First-principles data

[harmonic transition-state theory on optB88-vdW//rev-vdW-DF2] surface reaction CH3CH2CH2_ads → CH3CH2CH_ads + H_ads on single-crystal Pt(111) (remark: the same calculation in rev-vdW-DF2 missed its lab check on barriers): log10 of the forward rate constant in s⁻¹ (200 °C) = 5.4, log10 of the forward rate constant in s⁻¹ (300 °C) = 6.7, log10 of the forward rate constant in s⁻¹ (400 °C) = 7.7, log10 of the backward rate constant in s⁻¹ (300 °C, per site at unit coverages) = 6.5
[harmonic transition-state theory on rev-vdW-DF2] *SiF2N(CH3)2 → *N(CH3)2 + *SiF2 on the Si-terminated (111) facet of C54-TiSi2 (remark: this method missed its lab check on barriers): log10 of the forward rate constant in s⁻¹ (200 °C) = 5.6, log10 of the forward rate constant in s⁻¹ (300 °C) = 7.1, log10 of the forward rate constant in s⁻¹ (400 °C) = 8.1, log10 of the backward rate constant in s⁻¹ (300 °C, per site at unit coverages) = 11.0
[harmonic transition-state theory on RPBE//rev-vdW-DF2] surface reaction MoO2Cl2(ads) + Si(ads) → MoO2Cl(ads) + SiCl(ads) on Mo(110) bearing 10.7 preadsorbed Si per nm², surface cell area 1.12 nm² (remark: an adsorbed state may be short-lived; the surface itself rearranges; may be too fast, as any rise to the separated fragments isn't counted): log10 of the forward rate constant in s⁻¹ (200 °C, per site at unit coverages) = 4.2, log10 of the forward rate constant in s⁻¹ (300 °C, per site at unit coverages) = 5.7, log10 of the forward rate constant in s⁻¹ (400 °C, per site at unit coverages) = 6.8
[harmonic transition-state theory on rev-vdW-DF2] CH3C(CH2)N* → CH3CN* + CH2* on Ni/Si-terminated NiSi(111) (remark: this method missed its lab check on barriers; the surface itself rearranges): log10 of the forward rate constant in s⁻¹ (200 °C) = -3.6, log10 of the forward rate constant in s⁻¹ (300 °C) = -0.7, log10 of the forward rate constant in s⁻¹ (400 °C) = 1.4, log10 of the backward rate constant in s⁻¹ (300 °C, per site at unit coverages) = -0.2
[harmonic transition-state theory on rev-vdW-DF2] MoO2I2(ads) → MoOI2(ads) + O(ads) on hexagonal MoSi2(10-11) (Si termination) (remark: this method missed its lab check on barriers; it probably has a faster way to split): log10 of the forward rate constant in s⁻¹ (200 °C) = 5.8, log10 of the forward rate constant in s⁻¹ (300 °C) = 7.1, log10 of the forward rate constant in s⁻¹ (400 °C) = 8.0, log10 of the backward rate constant in s⁻¹ (300 °C, per site at unit coverages) = 2.0, log10 of the reaction probability per collision from the gas (300 °C) = 0.0
[harmonic transition-state theory on r²SCAN+rVV10//rev-vdW-DF2] CH3CH2OH* + N(CH3)2* → HN(CH3)2* + CH3CH2O* on W(110) (remark: the same calculation in rev-vdW-DF2 missed its lab check on barriers): log10 of the forward rate constant in s⁻¹ (200 °C, per site at unit coverages) = 7.4, log10 of the forward rate constant in s⁻¹ (300 °C, per site at unit coverages) = 8.3, log10 of the forward rate constant in s⁻¹ (400 °C, per site at unit coverages) = 9.0, log10 of the backward rate constant in s⁻¹ (300 °C, per site at unit coverages) = 1.9
[harmonic transition-state theory on optB88-vdW//rev-vdW-DF2] reaction AlH2(acac)* → AlH2* + acac* on Al-terminated θ-CuAl2(001), acac: acetylacetonate (remark: the same calculation in rev-vdW-DF2 missed its lab check on barriers; the surface itself rearranges; DFT didn't follow the whole path): log10 of the forward rate constant in s⁻¹ (200 °C) = 1.9, log10 of the forward rate constant in s⁻¹ (300 °C) = 3.9, log10 of the forward rate constant in s⁻¹ (400 °C) = 5.3, log10 of the backward rate constant in s⁻¹ (300 °C, per site at unit coverages) = 6.0
[harmonic transition-state theory on r²SCAN+rVV10//rev-vdW-DF2] elementary step Al(N(CH3)2)Cl* → Cl* + Al(N(CH3)2)* on the Al/Co termination of CoAl(110) (remark: the same calculation in rev-vdW-DF2 missed its lab check on barriers; the slab's lower magnetic state isn't used): log10 of the forward rate constant in s⁻¹ (200 °C) = 9.5, log10 of the forward rate constant in s⁻¹ (300 °C) = 10.1, log10 of the forward rate constant in s⁻¹ (400 °C) = 10.6, log10 of the backward rate constant in s⁻¹ (300 °C, per site at unit coverages) = 8.1
[harmonic transition-state theory on rev-vdW-DF2] the reaction CH2CHCH(CH2)O* + O* → CH2CH(O)CHCH* + OH* on Ir(111) (remark: this method missed its lab check on barriers): log10 of the forward rate constant in s⁻¹ (200 °C, per site at unit coverages) = -0.1, log10 of the forward rate constant in s⁻¹ (300 °C, per site at unit coverages) = 2.2, log10 of the forward rate constant in s⁻¹ (400 °C, per site at unit coverages) = 3.8, log10 of the backward rate constant in s⁻¹ (300 °C, per site at unit coverages) = 4.4
[harmonic transition-state theory on optB88-vdW//rev-vdW-DF2] reaction Ti(N(CH3)2)2(NH)Cl* → Ti(N(CH3)2)2(HCl)N* on N/Ti-terminated TiN(100) (remark: the same calculation in rev-vdW-DF2 missed its lab check on barriers; probably too high; no saddle, and the path may rise further): log10 of the forward rate constant in s⁻¹ (200 °C) = -38.1, log10 of the forward rate constant in s⁻¹ (300 °C) = -28.7, log10 of the forward rate constant in s⁻¹ (400 °C) = -22.0
[harmonic transition-state theory on RPBE//rev-vdW-DF2] the reaction Ni(acac)2* → Ni(CH3C(O)CC(CH3)O)(acac)* + H* on Al/Ni-terminated NiAl(110) precovered with 2.4 CH3 per nm², 1.64 nm² cell, acac: acetylacetonate (remark: may be too fast, as any rise to the separated fragments isn't counted; the reactant is unbound in this method, so this means little): log10 of the forward rate constant in s⁻¹ (200 °C) = -11.9, log10 of the forward rate constant in s⁻¹ (300 °C) = -7.8, log10 of the forward rate constant in s⁻¹ (400 °C) = -4.9
[harmonic transition-state theory on RPBE//rev-vdW-DF2] the reaction SiCl2* → SiCl* + Cl* on Si-terminated TiSi(210) (axes b < c < a): log10 of the forward rate constant in s⁻¹ (200 °C) = 11.1, log10 of the forward rate constant in s⁻¹ (300 °C) = 11.4, log10 of the forward rate constant in s⁻¹ (400 °C) = 11.6, log10 of the backward rate constant in s⁻¹ (300 °C, per site at unit coverages) = 10.4, log10 of the reaction probability per collision from the gas (300 °C) = 0.0
[harmonic transition-state theory on rev-vdW-DF2] splitting of adsorbed SiHN(C(CH3)(NCH3))(CH3) into surface-bound SiH and N,N'-dimethylacetamidinate fragments on the (0001) face of ruthenium, Me-amd: N,N'-dimethylacetamidinate (remark: this method missed its lab check on barriers): log10 of the forward rate constant in s⁻¹ (200 °C) = 10.2, log10 of the forward rate constant in s⁻¹ (300 °C) = 10.8, log10 of the forward rate constant in s⁻¹ (400 °C) = 11.3, log10 of the backward rate constant in s⁻¹ (300 °C, per site at unit coverages) = 8.3
[harmonic transition-state theory on RPBE//rev-vdW-DF2] CNH2(ad) → CNH(ad) + H(ad) on β-Mo2N(001) (Mo/N-terminated): log10 of the forward rate constant in s⁻¹ (200 °C) = 1.4, log10 of the forward rate constant in s⁻¹ (300 °C) = 3.6, log10 of the forward rate constant in s⁻¹ (400 °C) = 5.0
[harmonic transition-state theory on rev-vdW-DF2] the reaction SiH2Cl2* → SiH2Cl* + Cl* on Si-terminated ZrSi2(021) (axes c < a < b) (remark: this method missed its lab check on barriers; DFT didn't follow the whole path): log10 of the forward rate constant in s⁻¹ (200 °C) = 10.3, log10 of the forward rate constant in s⁻¹ (300 °C) = 10.6, log10 of the forward rate constant in s⁻¹ (400 °C) = 10.9, log10 of the backward rate constant in s⁻¹ (300 °C, per site at unit coverages) = -2.4, log10 of the reaction probability per collision from the gas (300 °C) = -1.8
[harmonic transition-state theory on RPBE//rev-vdW-DF2] COOH(ads) → CO(ads) + OH(ads) on δ-Ni2Si(100) with Ni termination, axes b < a < c: log10 of the forward rate constant in s⁻¹ (200 °C) = 11.9, log10 of the forward rate constant in s⁻¹ (300 °C) = 12.3, log10 of the forward rate constant in s⁻¹ (400 °C) = 12.6, log10 of the backward rate constant in s⁻¹ (300 °C, per site at unit coverages) = 2.0
[harmonic transition-state theory on r²SCAN+rVV10//rev-vdW-DF2] fragmentation of adsorbed Mo(CO)6 into Mo(CO)5 and CO adspecies on Si-terminated Mo3Si(110) (remark: the same calculation in rev-vdW-DF2 missed its lab check on barriers): log10 of the forward rate constant in s⁻¹ (200 °C) = 3.9, log10 of the forward rate constant in s⁻¹ (300 °C) = 5.3, log10 of the forward rate constant in s⁻¹ (400 °C) = 6.3, log10 of the reaction probability per collision from the gas (300 °C) = -7.2
[harmonic transition-state theory on rev-vdW-DF2] Ir(CH2CHCH2)2(ads) → Ir(CH2CHCH2)(CH2CHCH)(ads) + H(ads) on Si-terminated IrSi(011) (axes b < a < c) (remark: this method missed its lab check on barriers): log10 of the forward rate constant in s⁻¹ (200 °C) = 5.8, log10 of the forward rate constant in s⁻¹ (300 °C) = 7.3, log10 of the forward rate constant in s⁻¹ (400 °C) = 8.3, log10 of the backward rate constant in s⁻¹ (300 °C, per site at unit coverages) = 5.7
[harmonic transition-state theory on RPBE//rev-vdW-DF2] reaction Cu(dmap)* → Cu* + dmap* on Cu(111), dmap: 1-dimethylamino-2-propoxide: log10 of the forward rate constant in s⁻¹ (200 °C) = 6.7, log10 of the forward rate constant in s⁻¹ (300 °C) = 7.8, log10 of the forward rate constant in s⁻¹ (400 °C) = 8.5, log10 of the backward rate constant in s⁻¹ (300 °C, per site at unit coverages) = 12.5
[harmonic transition-state theory on r²SCAN+rVV10//rev-vdW-DF2] ligand-loss step Al(N(CH3)2)F_ads → AlF_ads + N(CH3)2_ads on the Al/Rh-terminated RhAl(110) slab (remark: the same calculation in rev-vdW-DF2 missed its lab check on barriers): log10 of the forward rate constant in s⁻¹ (200 °C) = 6.6, log10 of the forward rate constant in s⁻¹ (300 °C) = 7.6, log10 of the forward rate constant in s⁻¹ (400 °C) = 8.3, log10 of the backward rate constant in s⁻¹ (300 °C, per site at unit coverages) = 10.6
[harmonic transition-state theory on RPBE//rev-vdW-DF2] reaction chain-C6* → CCCCC* + C* on Co/Si-terminated CoSi(100), chain-C6: a chain of bare carbon atoms (remark: the barrier may be far too high, as the path may not begin at the reactant's lowest pose): log10 of the forward rate constant in s⁻¹ (200 °C) = -8.9, log10 of the forward rate constant in s⁻¹ (300 °C) = -5.2, log10 of the forward rate constant in s⁻¹ (400 °C) = -2.7
[harmonic transition-state theory on optB88-vdW//rev-vdW-DF2] CH2NCH_ads → CHNCH_ads + H_ads on silicon-terminated CoSi2(111) (remark: the same calculation in rev-vdW-DF2 missed its lab check on barriers): log10 of the forward rate constant in s⁻¹ (200 °C) = 8.9, log10 of the forward rate constant in s⁻¹ (300 °C) = 9.7, log10 of the forward rate constant in s⁻¹ (400 °C) = 10.3, log10 of the backward rate constant in s⁻¹ (300 °C, per site at unit coverages) = 9.3
[harmonic transition-state theory on rev-vdW-DF2] dissociation of adsorbed CNC(CH3)NC into adsorbed CNC(CH2)NC and H on O-precovered Rh(111) (9.9 O atoms per nm²), surface cell area 1.01 nm² (remark: this method missed its lab check on clean surfaces' barriers; the layer rearranges into a higher form than its reference, and a lower one may exist; the search may have missed a lower arrangement of the layer): log10 of the forward rate constant in s⁻¹ (200 °C) = -10.8, log10 of the forward rate constant in s⁻¹ (300 °C) = -6.8, log10 of the forward rate constant in s⁻¹ (400 °C) = -4.0, log10 of the backward rate constant in s⁻¹ (300 °C, per site at unit coverages) = 3.0
[harmonic transition-state theory on r²SCAN+rVV10//rev-vdW-DF2] the reaction cyclo[CCCHCHCH]* → CHCHCHCC* on Si-terminated NbSi2(10-12) (remark: the same calculation in rev-vdW-DF2 missed its lab check on barriers; the surface itself rearranges): log10 of the forward rate constant in s⁻¹ (200 °C) = -7.4, log10 of the forward rate constant in s⁻¹ (300 °C) = -3.7, log10 of the forward rate constant in s⁻¹ (400 °C) = -1.0